[r2SCAN+rVV10] V₁₀Mn [C2/m], (001) surface, 9.7 Å slab: WF = 4.01 eV
[HSEsol] V₂RhPt [Cmmm], neutral platinum antisite on the rhodium site, 32-atom host supercell: average DOS within approximately ±0.4 eV of the Fermi level = 0.626 states/eV per atom
[HSE06] ZrTa3C4 [I4/mmm], neutral Ta vacancy (site 1 of 2), 40-atom cell, from the pure elements (remark: doubtful: it includes the strain energy of another functional's geometry): ΔEf = 5.27 eV
[HSE06] AgZn₂AlS₄ [I4̄2m]: CBM effective mass = 0.22 m0
[PET-OMAD-S (machine-learned potential)] MgSc₃S [Pm3̄m]: K0 = 68 GPa
[r2SCAN+rVV10] CaRuO3 [Pnma], (001) surface, 7.9 Å film (remark: doubtful: the result may have an error that comes from the set-up or the analysis): maximum local spin moment = 1.253 Bohr magnetons
[r2SCAN] ScAl2Si [I-4m2], Pb substituting for Si, 11.1% Pb: average DOS within approximately ±0.4 eV of the Fermi level = 0.343 states/eV per atom
[r2SCAN+D4] K₂B₂S₇ [P1̄], strontium atom occupying a potassium lattice site, 1 out of 8: total spin magnetic moment of the cell = 1 Bohr magnetons, maximum local spin moment = 0.247 Bohr magnetons
[optB88-vdW] Ca₆CuPdGa₆Sn₄ [P6̄2m]: average DOS within approximately ±0.4 eV of the Fermi level = 0.341 states/eV per atom
[PET-OMAD-S (machine-learned potential)] Mg3RhCu2 [P-3m1]: formation energy = -0.20 eV atom⁻¹
[r2SCAN] VWRh₆ [P6̄m2], niobium atom occupying a vanadium lattice site, 1 out of 6: average DOS within approximately ±0.4 eV of the Fermi level = 0.666 states/eV per atom
[LDA] BaN₆ [P2₁/m], (010) surface, 10.8 Å slab (remark: doubtful: it includes the strain energy of another functional's geometry): γ_surf = 0.39 J m⁻²